Computed values

Crystal, Case, Functional, Remark, "Molecular adsorption energy, E(surface + molecule) − E(surface) − E(molecule) [eV]"
bare Ru(0001), "tetrakis(dimethylamido)hafnium adsorbed on a full inhibitor layer of N,N-dimethylaniline (bound by PhNMe2 → C8H10N* + ½ H2; 1.9 per nm²), 1.57 nm² cell", optB88-vdW//r2SCAN+rVV10, not checked against measurements, -1.05
"amorphous Si2N2O surface terminated with 1.7 NH2, 3.4 OH and 3.4 NH groups per nm²", "tricarbonyl(trimethylenemethane)ruthenium adsorbed on a full inhibitor layer of (dimethylamino)trimethylsilane (bound by SiMe3(NMe2) + H* → SiC3H9* + C2H7N; 2.5 per nm²), 1.18 nm² surface unit cell", optB88-vdW//r2SCAN+rVV10, not checked against measurements; one patch of a glass that a learned potential made; the slab has a lower form, -0.60
bare Cu(111), "tetrakis(tert-butoxo)hafnium adsorbed on a full inhibitor layer of 3-hexyne (bound by hexyne → C6H9* + ½ H2; 2.7 per nm²), 1.48 nm² cell", optB88-vdW//r2SCAN+rVV10, "not checked against measurements; the inhibitors move aside, over an unknown barrier", -1.38
clean W(110) surface, "iodoethane adsorbed, 1.13 nm² surface unit cell", rev-vdW-DF2//r2SCAN+rVV10, this method missed its lab check on desorption, -1.33
amorphous Al2O3 with 7.2 OH per 100 Å² of surface, "tricarbonyl(cycloheptatriene)molybdenum adsorbed on a full inhibitor layer of butylphosphonic acid (bound by BuPO3H2 + OH* → PC4H10O3* + H2O; 5.4 per nm²), less one molecule per cell,, 1.11 nm² surface unit cell", ωB97M-V//r2SCAN+rVV10, not checked against measurements; one patch of a glass that a learned potential made; the reference layer relaxed to a lower form; the slab has a lower form, -0.87
amorphous HfO2 with 6.7 OH per 100 Å² of surface, "butyl(dimethylamino)dimethylsilane adsorbed, 1.19 nm² surface unit cell", HSE06-D3(BJ)//r2SCAN+rVV10, not checked against measurements; crowded by its periodic images; one patch of a glass that a learned potential made, -1.59
bare TiN(100), "MoO2Cl2 adsorbed on a full inhibitor layer of benzenethiol (bound by PhSH → C6H5S* + ½ H2; 2.8 per nm²), less one molecule per cell,, 1.78 nm² cell", r2SCAN+rVV10, not checked against measurements; its electronic state is in doubt, -4.02
methyl-functionalized amorphous SiO2 (model of SiOCH) with 2.8 Si-CH3/nm² and 1.4 OH/nm², "bis(ethylcyclopentadienyl)ruthenium adsorbed on a full inhibitor layer of (dimethylamino)dimethyl(octyl)silane (bound by SiMe2(nOct)(NMe2) + H* → SiC10H23* + C2H7N; 0.7 per nm²), 1.45 nm² surface unit cell", HSE06-D3(BJ)//r2SCAN+rVV10, not checked against measurements; one patch of a glass that a learned potential made; the slab may have a lower form, -0.74
clean Mo(110) surface, "tetrakis(tert-butoxo)hafnium adsorbed, 1.54 nm² surface unit cell", RPBE//r2SCAN+rVV10, not checked against measurements, 1.74
amorphous InGaZnO4 with 6.9 OH per nm², "tetrakis(dimethylamido)hafnium adsorbed on a full inhibitor layer of (dimethylamino)trimethylsilane (bound by SiMe3(NMe2) + H* → SiC3H9* + C2H7N; 3.4 per nm²), less one molecule per cell,, 1.16 nm² cell", r2SCAN+rVV10, not checked against measurements; one patch of a glass that a learned potential made; the slab has a lower form, -0.80
non-crystalline Si3N4 with 4.3 surface NH2 and 4.3 surface NH per square nanometer, "tricarbonyl(trimethylenemethane)ruthenium adsorbed on a full inhibitor layer of 2,2,6,6-tetramethyl-3,5-heptanedione (enol) (bound by Hthd + NH2* → C11H19O2* + NH3; 1.7 per nm²), 1.16 nm² surface unit cell", rev-vdW-DF2//r2SCAN+rVV10, not checked against measurements; one patch of a glass that a learned potential made; the slab has a lower form, -0.45
"monoclinic ZrO2(-111), hydroxylated (4.5 bridging OH per nm²)", "H2 adsorbed on a full inhibitor layer of acetylacetone (enol) (bound by Hacac + OH* → C5H7O2* + H2O; 3.0 per nm²), 1.33 nm² surface unit cell", optB88-vdW//r2SCAN+rVV10, r2SCAN+rVV10 missed its lab check on layers' densities and losses, -0.09